| Compound | Space group | System | Method | Remark | Surface energy σ [J/m2] |
|---|---|---|---|---|---|
| HfGa2-type TiAl₂(001) | - | 12.2 Å thick film | PET-OMAD-S (machine-learned potential) | - | 1.69 |
| ordered In₀.₆Ga₀.₄P(100) | I4̄m2 | 8.2 Å thick film | PET-OMAD-S (machine-learned potential) | - | 0.73 |
| boron phosphide(112̄0) | R3̄m | 8.1 Å thick film | r2SCAN+D3(BJ)-ATM | - | 2.30 |
| O3-sodium cobalt oxide(112̄0) | R3̄m | 8.7 Å thick film | DFT (LDA) | doubtful: it includes the strain energy of another functional's geometry | 2.04 |
| Hf3Sb2S3 | P-62m | (10-10) surface, 6.2 Å film | PET-MAD-S 1.6 (machine-learned potential) | - | 1.48 |
| Al₂InGaO₆(101̄0) | P3̄m1 | 10.9 Å thick film | PET-OMAD-S (machine-learned potential) | - | 1.16 |
| FeSi-type PtAl(001) | - | 7.3 Å thick film | DFT-PBE | doubtful: it includes the strain energy of another functional's geometry | 1.41 |
| 3R-calcium disilicide(101̄1) | - | 9.7 Å thick film | DFT-r2SCAN | doubtful: it includes the strain energy of another functional's geometry | 1.07 |